Simulation summary

Formula, Space group, System, Functional, Remark, Result
"aniline adsorbed on Si0.5Ge0.5(100)-(2×1), with one H on each dimer atom", -, "coverage 0.82 per nm², intact", HSE06-D3//r2SCAN+rVV10, not checked against measurements; one random arrangement of the alloy, "adsorption energy, defined as E(adsorbate/surface) − E(surface) − E(free adsorbate) -0.51 eV"
aluminum at the coincidence-lattice interface between the (001) faces of Cu and TiN, -, "one solute per 0.83 nm² of interface, lattice-matched at 13:9 surface cells with a 33.7° twist, mismatch strain of 1.5% and 1.5% taken up by TiN", PBEsol, "the same calculation in r2SCAN missed its lab check; an idealized interface, with no sites tried inside the TiN", "Rice-Wang change in cleavage work per impurity atom (negative when embrittling), impurity left on the TiN side of the cleaved interface 2.02 eV"
cleavage of the Sn–O bond by aqueous F⁻ in the Sn(OH)3-OSn(OH)3 cluster model of SnO2, -, "6 extra explicit H2O, [etchant] = 1 M, incoming ligand coordinates to the metal first", LC-ωPBE-D3(BJ)/SMD//B3LYP-D4, "this method missed its lab check; no saddle was found, so a constrained structure stands in for it; includes the metal's uptake of water; the metal may hold too few waters; forms with a further bridge, which can be much lower, were left out", "ΔG(TS3, Sn–O cleavage) vs. separated reactants at 25 °C -55.3 kJ mol⁻¹"
β-Si3N4, -, vanadium at the silicon position, DD-RSH-CAM, this method missed its lab check on levels, free-to-bound emission linewidth at 300 K (electron capture in charge state 0) 0.76 eV
"layered hexagonal phase of Al0.75Sc0.25N with a lanthanum cation fraction of 8.33%, constrained to stay flat", -, "epitaxial constraint: wurtzite-phase (0001), biaxial strain -1%, single quasirandom configuration, Al32Sc12La4N48", LDA, not checked against measurements, lattice constant a 3.239 Å; c 4.592 Å
clean Ir(111) surface, -, "surface Ir atom (bonded to 9 Ir, and to Zn of the adsorbate; level with the adsorbate-free surface's top heavy atom; one of 3 alike) beside the adsorbed product of the step ZnEt* → Zn* + Et* (earlier: ZnEt2 dissociates at its bond to Et), areal coverage of 0.98 per square nanometer", r2SCAN+rVV10, the product may have lower forms, d_min(Ir–Ir) 2.66 Å; maximum bond distance r_max(Ir–Ir) 2.80 Å; surface–adsorbate Ir–Zn bond length 2.53 Å
H/Si(111) at 1 ML coverage (one H atop each surface Si), -, "band of the rock of CH3 bonded to C (mixed with the C-C stretch of CH3 bonded to C; the higher in wavenumber of 2 such; 3 modes per cell) at the reacting site after the step Si-H* + Hf(NEtMe)4 → Si-Hf(NEtMe)3* + HNEtMe, A_cell = 1.2 nm²", rev-vdW-DF2, not checked against measurements; the product may have lower forms, absolute IR intensity A per cell (E-field perpendicular to the surface) 0.5 km/mol
reaction RhCl2(OH)(g) → RhCl(OH)(g) + Cl(g), -, -, PBE0-D3(BJ)//ωB97X-D3(BJ), not checked against measurements; a ground state's spin is unsure, bond dissociation energy (BDE) at 0 K 2.35 eV
c-In2O3, -, "nitrogen at the oxygen position, global-minimum configuration found for each charge state", r2SCAN, the supercell may bias an open shell's anisotropy; not checked against measurements, "P_min (q = +2, EF at VBM), lowest principal value of the elastic dipole tensor Pij (P > 0 for expansion) 2.8 eV; elastic dipole P_mid (intermediate eigenvalue, positive for outward expansion of the crystal), charge +2, EF = VBM 8.6 eV; highest elastic dipole principal value for the defect with charge +2, Fermi level at the top of the valence band (expansion positive) 10.6 eV"
gas-phase reaction BiF → Bi + F, -, -, CCSD(T)//PBE0-D3(BJ), not checked against measurements; spin-orbit coupling is treated only roughly, bond dissociation enthalpy at 298 K 365.1 kJ mol⁻¹
the aqueous equilibrium [TiO(HPO4)(H2O)4] + H3PO4 ⇌ [TiO(H2PO4)2(H2O)3] + H2O, -, "ligand, in any protonation state: phosphate", ωB97M-V/SMD//B3LYP-D4 with no outer waters, "not checked against measurements, and ωB97M-V/SMD's mean absolute error on binding constants is 8.1 log units", log K at 25 °C 9.6; ΔG° of reaction at 25 °C -55.0 kJ mol⁻¹
bare TiN(100), -, "tricarbonyl(2,3-dimethylbutadiene)ruthenium adsorbed on a full inhibitor layer of acetic acid (bound by AcOH → C2H3O2* + ½ H2; 5.6 per nm²), 1.78 nm² cell, gas at 10 Pa", transition-state theory on r2SCAN+rVV10, not checked against measurements; its electronic state is in doubt; with estimated vibrations, "log10 θ_mol,eq (fractional, non-reactive) at 250 °C -11.0"
hydroxylated monoclinic ZrO2(-111) facet bearing 4.5 bridging OH groups per square nanometer, -, "reaction O-[C4H12NSi]* + Zr(NMe2)4 → O-Zr(NMe2)3* + [C4H12NSi]NMe2* (Zr(NMe2)4 = tetrakis(dimethylamido)zirconium) at a full inhibitor layer of bis(dimethylamino)dimethylsilane (bound by SiMe2(NMe2)2 + H* → SiC4H12N* + C2H7N; 2.3 per nm²), less one molecule per cell,, in-plane cell area 1.33 nm², pressure of the gas 10 Pa", transition-state theory on optB88-vdW//r2SCAN+rVV10, "not checked against measurements; an unconfirmed saddle; other bonds change too; the product can fall back, so it assumes a further step that takes 1 s; with estimated vibrations", "log10 of the site-normalised net rate (s⁻¹) at 150 °C, parallel reactions not considered -33.4; log10 of the site-normalised net rate (s⁻¹) at 250 °C, parallel reactions not considered -26.7; log10 of the site-normalised net rate (s⁻¹) at 350 °C, parallel reactions not considered -24.0"
"Zr(OMe)4 adsorbed on hydroxylated α-Al2O3(0001), with 15.3 bridging OH per nm²", -, "coverage 0.73 per nm², intact", r2SCAN+rVV10, "not checked against measurements; counts from the monomer, though the vapour can be largely dimers", "adsorption energy, defined as E(adsorbate/surface) − E(surface) − E(free adsorbate) -1.95 eV"
"GeCl4/anatase-TiO2(101), clean surface", -, "molecular adsorption, coverage 0.86 nm⁻²", RPBE-D3//r2SCAN+rVV10, "not checked against measurements; at best metastable, as a reacted form is lower in r2SCAN+rVV10", "adsorption energy, defined as E(adsorbate/surface) − E(surface) − E(free adsorbate) -0.56 eV"
bare (001) surface of the monoclinic polymorph of HfO2, -, "ordered monolayer of the sulfonic acid C8H18O3S (R-SO3H → RSO3* + H*, R = octyl, H* on a surface anion)", r2SCAN+rVV10 on rev-vdW-DF2 geometries, "this kind of calculation missed its lab check; at one density or more, includes a rearrangement of the surface", "optimal packing density in terms of energy per molecule, comparing 2.53 and 3.79 2.53 molecules/nm²"
dissociation of adsorbed SiH2I2 into adsorbed SiHI2 and H on Mo(111), -, -, RPBE//rev-vdW-DF2, not checked against measurements, energy of reaction with all species adsorbed separately -2.24 eV
amorphous 3:2:1 indium-gallium-zinc oxide, -, "In atom (bonded to 5 O; 2.85 Å from the defect) at an O vacancy holding one H (charge -1; as H on metal; the missing O was bonded to 3 In and 1 Ga; nearest metals Ga at 2.0 Å, In at 2.3 Å, In at 2.3 Å, In at 2.8 Å and Zn at 3.5 Å)", LAK on r2SCAN geometries, "such values missed their lab check, which had only other elements; a learned potential made the glass; it may ionize in a larger cell; metals trap two of the electrons, and in HSE06 such forms are almost never as stable as charge +1; includes a lasting rearrangement of the glass", quadrupole coupling constant C_Q of ¹¹⁵In 235 MHz
gaseous IrF2, -, -, ωB97M-V//PBE0-D3(BJ), -, spin multiplicity of the ground state 4
CoSi2, Fm-3m, "unsupported 0.38-nm-thick nanosheet with (110) faces, made, 2 monolayers", PBEsol on rescaled r2SCAN geometries, -, DOS at EF 0.570 states/(eV atom)
the second transition state in the aqueous cleavage of the Si-N bond of Si(NH2)2-NH in the ring Si(NH2)2NH(SiH2NH) (a cluster model of silicon nitride) by water, -, "3 further explicit waters, in pure water, associative path; at this point: H transfer", ωB97M-V/SMD//B3LYP-D4, -, Wiberg bond index of the Si–N bond to the leaving group 0.48; IAO charge on the central Si atom 1.72 e; leaving N atom charge (IAO) -1.06 e
interstitial O in amorphous In-Ga oxide (In:Ga = 1:1), -, "at a site where it rests at charge 0 as a peroxide ion, with O bonded to Ga at 1.92 Å, Ga at 2.08 Å, In at 2.56 Å, and O bonded to Ga at 2.07 Å, In at 2.12 Å", HISS, "a learned potential made the glass; not checked against measurements, and a related check on crystals missed; one site in one model", (0/−2) thermodynamic transition level below the conduction band edge 1.10 eV; (0/−2) thermodynamic transition level above the valence band edge 2.68 eV
"Si2H6(ads) → SiH3SiH2(ads) + H(ads) on C54 TiSi2(111) (Si termination, N(CH3)2 precoverage 3.7 nm⁻²)", -, lateral cell area: 1.36 nm², harmonic transition-state theory on RPBE//rev-vdW-DF2, "an adsorbed state may be short-lived; it may split as it lands; the layer rearranges into a higher form than its reference, and a lower one may exist; the barrier may be far too high, as the top wasn't joined to the reactant; no saddle, as the path falls straight to the products; the reactant is unbound in this method, so this means little", log10 of the rate constant of the forward reaction in s⁻¹ at 200 °C -8.2; log10 of the rate constant of the forward reaction in s⁻¹ at 300 °C -5.1; log10 of the rate constant of the forward reaction in s⁻¹ at 400 °C -2.8
(30-35) twin in WC-type MoP, -, -, PBEsol, not checked against measurements, GB energy 1.422 J m-2
"freestanding (100)-oriented film of rocksalt MgO (Fm-3m, 8 cation layers thick)", -, "2×2 cell, with 2 × (O replaced by 2 F) on each face per 35 Å² cell", one-shot HSE06 on r2SCAN+rVV10 orbitals and geometries, not checked against measurements; the k-mesh can miss a band edge, energy from the valence band maximum to the vacuum level (average of both surfaces) 7.35 eV; Eea averaged over the two sides 2.23 eV; calculated E_gap (counting any surface states) 5.12 eV
amorphous SiO2 with 4.1×10¹⁴ OH/cm², -, "full inhibitor layer of pyridine (bound by pyridine → pyridine*), grafting density 2.1 molecules/nm², 1.45 nm² simulation cell", ωB97M-V//r2SCAN+rVV10, r2SCAN+rVV10 missed its lab check on layers' densities and losses; one more molecule would fit; one patch of a glass that a learned potential made; the slab has a lower form; this layer may not form, average reaction energy per molecule -0.92 eV; reaction energy for refilling the vacancy left by the most weakly bound molecule -0.78 eV
polar orthorhombic (Pca21) HfO2 with Ba on 3.12% of the cation sites and compensating vacancies on 1.56% of the O sites, -, "uniform cation-plane-crossing switching path through Pbcm (oxygen crosses), (001) film, ε_biax = -2%, one quasirandom Hf31BaO63 cell", LDA, not checked against measurements, ferroelectric switching energy barrier 135.6 meV per formula unit; energy difference between the reversed and initial states at fixed dopant positions -0.2 meV per formula unit; Ps along c (ΔP/2) 63.7 μC cm⁻²
the reaction Al(CH3CH(CH2)CH3)2* + ScBr3* → Al(CH3CH(CH2)CH3)2Br* + ScBr2* on Al/Sc-terminated Al3Sc(111), -, -, r2SCAN+rVV10//rev-vdW-DF2, the same calculation in rev-vdW-DF2 missed its lab check; no saddle was found on the path, "maximum energy along the proposed reaction path, relative to the separately adsorbed reactants 0.96 eV"
"P42/nmc-phase HfO2 whose cation sites are 6.25% Gd and whose O sites are 1.56% vacant, the vacancies compensating the dopant", -, "Hf30Gd2O63 SQS supercell, one configuration, matched to the polar phase's (001) plane at -1% biaxial strain, own lowest-energy orientation", r2SCAN, "not checked against measurements; the tetragonal cell is distorted, and is tetragonal only on average", orientationally averaged ε∞ 4.66
gas-phase dissociative electron attachment e⁻ + TiMeF2 → TiMeF + F⁻, -, -, B2GP-PLYP-D3(BJ)//ωB97X-D3(BJ), not checked against measurements, thermochemical onset at 0 K 3.10 eV
gaseous CH3C(CH2)CCH, -, 10 Pa diluted in 100 Pa N2, unimolecular rate theory on r2SCAN-D4//PBE0-D3(BJ), the same calculation in ωB97M-V missed its lab check on main-group rates; faster routes may be missing, "log10(k_max / s⁻¹) for total one-step unimolecular decomposition at 100 °C, with k_max an upper bound -27.1; log10(k_max / s⁻¹) for total one-step unimolecular decomposition at 200 °C, with k_max an upper bound -17.3; log10(k_max / s⁻¹) for total one-step unimolecular decomposition at 300 °C, with k_max an upper bound -11.0; log10(k_max / s⁻¹) for total one-step unimolecular decomposition at 400 °C, with k_max an upper bound -6.6; temperature at which the upper bound on the total single-step unimolecular decomposition rate constant reaches 0.01 s⁻¹ 555 °C"
FCC Cu (111)/C40 NbSi2 (0001) heterostructure, -, "bottom-to-top order, 4:1 surface-cell match, maximum strain 2.7%, 28° twist between close-packed rows of successive crystals", RPBE, the same calculation in r2SCAN missed its lab check; an idealized interface, "W_adh, NbSi2 on Cu 2.56 J m-2"